amorphous SiO2 film surface with an areal OH density of 4.1/nm², (cyclopentadienyl)tris(dimethylamido)hafnium adsorbed on a full inhibitor layer of 1,2,4-triazole (bound by triazole + OH* → C2H2N3* + H2O; 3.4 per nm²), less one molecule per cell,, 1.45 nm² cell | transition-state theory on optB88-vdW//r2SCAN+rVV10 (remark: not checked against measurements; one patch of a glass that a learned potential made; the slab has a lower form; with estimated vibrations) | Arrhenius activation energy of molecular desorption at 250 °C 1.07 eV | lg(k_des/s⁻¹), molecular desorption, T = 150 °C 6.3 | lg(k_des/s⁻¹), molecular desorption, T = 250 °C 8.8 | lg(k_des/s⁻¹), molecular desorption, T = 350 °C 10.4
clean (110) facet of W, isopropoxodimethylaluminium adsorbed, 1.13 nm² cell | transition-state theory on r2SCAN+rVV10 | Arrhenius activation energy of molecular desorption at 250 °C 2.95 eV | base-10 logarithm of the Arrhenius A factor for non-dissociative desorption in s⁻¹ at 250 °C 20.0 | lg(k_des/s⁻¹), molecular desorption, T = 150 °C -15.2 | lg(k_des/s⁻¹), molecular desorption, T = 250 °C -8.4 | lg(k_des/s⁻¹), molecular desorption, T = 350 °C -3.9 | lg(k_des/s⁻¹), molecular desorption, T = 450 °C -0.6
amorphous HfO2 film surface with an areal OH density of 6.7/nm², dimethylbis(methylcyclopentadienyl)hafnium adsorbed on a full inhibitor layer of bis(dimethylamino)dimethylsilane (bound by SiMe2(NMe2)2 + H* → SiC4H12N* + C2H7N; 1.7 per nm²), 1.19 nm² cell | transition-state theory on r2SCAN+rVV10 (remark: not checked against measurements; crowded by its periodic images; one patch of a glass that a learned potential made; with estimated vibrations) | Arrhenius activation energy of molecular desorption at 250 °C 0.56 eV | base-10 logarithm of the Arrhenius A factor for non-dissociative desorption in s⁻¹ at 250 °C 18.4 | lg(k_des/s⁻¹), molecular desorption, T = 150 °C 11.7 | lg(k_des/s⁻¹), molecular desorption, T = 250 °C 13.0
clean (0001) facet of Ru, RuO4 adsorbed on a full inhibitor layer of 2,2,6,6-tetramethyl-3,5-heptanedione (enol) (bound by Hthd → C11H19O2* + ½ H2; 1.9 per nm²), 1.57 nm² cell | transition-state theory on optB88-vdW//r2SCAN+rVV10 (remark: not checked against measurements; the adsorbed precursor is ionized, so this holds only at about one per cell; with estimated vibrations) | Arrhenius activation energy of molecular desorption at 250 °C 1.00 eV | lg(k_des/s⁻¹), molecular desorption, T = 150 °C 3.4 | lg(k_des/s⁻¹), molecular desorption, T = 250 °C 5.7 | lg(k_des/s⁻¹), molecular desorption, T = 350 °C 7.3
a-Si3N4 with 4.3 NH2/nm² and 4.3 NH/nm², octylphosphonic acid adsorbed, 2.33 nm² cell | transition-state theory on r2SCAN+rVV10 (remark: not checked against measurements; one patch of a glass that a learned potential made; the slab has a lower form) | Arrhenius activation energy of molecular desorption at 250 °C 1.88 eV | base-10 logarithm of the Arrhenius A factor for non-dissociative desorption in s⁻¹ at 250 °C 22.0 | lg(k_des/s⁻¹), molecular desorption, T = 150 °C -0.4 | lg(k_des/s⁻¹), molecular desorption, T = 250 °C 3.9 | lg(k_des/s⁻¹), molecular desorption, T = 350 °C 6.8 | lg(k_des/s⁻¹), molecular desorption, T = 450 °C 8.9
amorphous Al2O3 film surface with an areal OH density of 7.2/nm², MoF6 adsorbed on a full inhibitor layer of acetic acid (bound by AcOH + OH* → C2H3O2* + H2O; 5.4 per nm²), less one molecule per cell,, 1.11 nm² cell | transition-state theory on optB88-vdW//r2SCAN+rVV10 (remark: not checked against measurements; one patch of a glass that a learned potential made; the reference layer relaxed to a lower form; the slab has a lower form; with estimated vibrations) | Arrhenius activation energy of molecular desorption at 400 °C 0.50 eV | lg(k_des/s⁻¹), molecular desorption, T = 250 °C 10.5 | lg(k_des/s⁻¹), molecular desorption, T = 400 °C 11.6 | lg(k_des/s⁻¹), molecular desorption, T = 550 °C 12.2
H/O/TiN(111) with a full O layer on the next-layer N sites and an H:O ratio of 1:3, H sitting on O, tricarbonyl(trimethylenemethane)ruthenium adsorbed on a full inhibitor layer of trimethoxy(propyl)silane (bound by Si(nPr)(OMe)3 + H* → SiC5H13O2* + CH4O; 1.8 per nm²), less one molecule per cell,, 1.62 nm² cell | transition-state theory on optB88-vdW//r2SCAN+rVV10 (remark: not checked against measurements; with estimated vibrations) | Arrhenius activation energy of molecular desorption at 250 °C 0.88 eV | lg(k_des/s⁻¹), molecular desorption, T = 150 °C 7.1 | lg(k_des/s⁻¹), molecular desorption, T = 250 °C 9.1 | lg(k_des/s⁻¹), molecular desorption, T = 350 °C 10.4
clean (110) facet of Mo, NH3 adsorbed, 1.12 nm² cell | transition-state theory on r2SCAN+rVV10 | Arrhenius activation energy of molecular desorption at 250 °C 1.09 eV | base-10 logarithm of the Arrhenius A factor for non-dissociative desorption in s⁻¹ at 250 °C 15.2 | lg(k_des/s⁻¹), molecular desorption, T = 150 °C 2.2 | lg(k_des/s⁻¹), molecular desorption, T = 250 °C 4.7 | lg(k_des/s⁻¹), molecular desorption, T = 350 °C 6.3 | lg(k_des/s⁻¹), molecular desorption, T = 450 °C 7.5